Calculated properties

r²SCAN+rVV10 run on TiH2Te2 (C2/m, #12) finished: first-neighbor distance r(H–H) = 0.75 Å, NN Ti–Te separation = 2.77 Å
r²SCAN+U run on NaPuAs2O7 (P1, #1) finished: NN As–O separation = 1.67 Å, NN Pu–O separation = 1.81 Å, NN Na–O separation = 2.29 Å